Calculated properties

* ordered TiAuAl₁.₅Ga₀.₅ (space group Fmmm): r2SCAN N(E) within ~0.4 eV of EF 0.454 states/eV per atom, mixing enthalpy with respect to P4/mmm TiAuAl₂ and P4/mmm TiAuGa₂ 0.678 meV per atom
* Sc3Se2 (space group Pnma), In substituting for Sc (site 2 of 3), 1 in 24: PBEsol N(E) within ~0.4 eV of EF 0.648 states/eV per atom
* ordered Sr₀.₅Ca₀.₅F (space group R3̄m), O dopant on a F site (O_F), 6.25% O doping: HSE06 (remark: doubtful: the average over energy may be far from the value at the Fermi level itself, and can even change the other way) N(E) within ~0.4 eV of EF 0.215 states/eV per atom
* Sr2Pd4Zn5 (space group Fmmm), In substituting for Zn (site 3 of 3), 1 in 15: HSE06 N(E) within ~0.4 eV of EF 0.315 states/eV per atom
* A15 IrNb₃, Si dopant on an Ir site (Si_Ir), 25% Si doping: HSE06 N(E) within ~0.4 eV of EF 0.607 states/eV per atom
* Sn₂In₆AgAu₇ (space group Pmm2), Ga dopant on a Sn site (Ga_Sn) (next to 2 Ag and 5 Au), 1 out of 4: HSE06 N(E) within ~0.4 eV of EF 0.286 states/eV per atom
* TaZr₂Si₂ (space group P4/mbm), Bi dopant on a Si site (Bi_Si), 25% Bi doping: AM05 (remark: doubtful: the average over energy may be far from the value at the Fermi level itself, and can even change the other way) N(E) within ~0.4 eV of EF 0.443 states/eV per atom
* IrWNbO₉ (space group P3), neutral Nb interstitial (Nbᵢ), 36 atoms per supercell: PBEsol N(E) within ~0.4 eV of EF 0.357 states/eV per atom
* YbVO4 (space group I41/amd): PBEsol N(E) within ~0.4 eV of EF 1.351 states/eV per atom, spin polarization around the Fermi energy -85.52 %, largest atomic spin magnetic moment 0.836 μ_B
* Zr6RuBi2 (space group P31m), Ta substituting for Zr (13-fold site), 1 in 18: LDA N(E) within ~0.4 eV of EF 0.921 states/eV per atom
* famatinite Cu₃SbS₄ (space group I4̄2m), Na dopant on a Cu site (Na_Cu) (site 1 of 2), 1 out of 12: r2SCAN N(E) within ~0.4 eV of EF 0.221 states/eV per atom
* Pt5AuZn2 (space group Pbam), neutral Au vacancy, 32-atom cell: SOGGA N(E) within ~0.4 eV of EF 0.782 states/eV per atom
* SnGa₂In₂Ag₇ (space group Cmmm): HSE12s N(E) within ~0.4 eV of EF 0.279 states/eV per atom
* Co2B (space group I4/mcm), Hf substituting for Co, 1 in 16: PBEsol N(E) within ~0.4 eV of EF 0.971 states/eV per atom, spin polarization around the Fermi energy -40.50 %, total magnetic moment per cell 11.26 μ_B, largest atomic spin magnetic moment 1.346 μ_B
* Ti₆CO₂ (space group P3̄1m), N dopant on an O site (N_O), 1 out of 6: SCAN+rVV10 N(E) within ~0.4 eV of EF 0.780 states/eV per atom
* ThSi2-type YSi2 (space group I41/amd), Ag substituting for Y, 10% Ag: optB88-vdW N(E) within ~0.4 eV of EF 0.440 states/eV per atom
* Ti₅Se₄ (space group I4/m), Gd dopant on a Ti site (Gd_Ti) (12-fold site), 1 out of 15: LDA N(E) within ~0.4 eV of EF 0.811 states/eV per atom, spin polarization around the Fermi energy -2.07 %, total magnetic moment per cell 7.482 μ_B, largest atomic spin magnetic moment 6.987 μ_B
* L1₂-ordered AgPt₃: HSEsol N(E) within ~0.4 eV of EF 0.653 states/eV per atom
* BaIrP (space group Cmce): BEEF-vdW N(E) within ~0.4 eV of EF 0.489 states/eV per atom
* Ga₂ZnMn (space group P4/mmm): rev-vdW-DF2 N(E) within ~0.4 eV of EF 0.356 states/eV per atom, largest atomic spin magnetic moment 2.829 μ_B
* Ag₂TaHf₅ (space group P4̄m2): r2SCAN+SOC N(E) within ~0.4 eV of EF 0.866 states/eV per atom
* ZrRhNiIn (space group F-43m), Cd substituting for In, 1 in 8: r2SCAN N(E) within ~0.4 eV of EF 0.743 states/eV per atom
* Al₆CuNi₃ (space group P3m1), Ga dopant on an Al site (Ga_Al) (site 1 of 6), 16.7% Ga doping: mBEEF N(E) within ~0.4 eV of EF 0.219 states/eV per atom
* Ti₄CO₃ (space group Pm3̄m): PBEsol N(E) within ~0.4 eV of EF 0.553 states/eV per atom, maximum zone-centre vibrational frequency of the computational cell 610.6 cm-1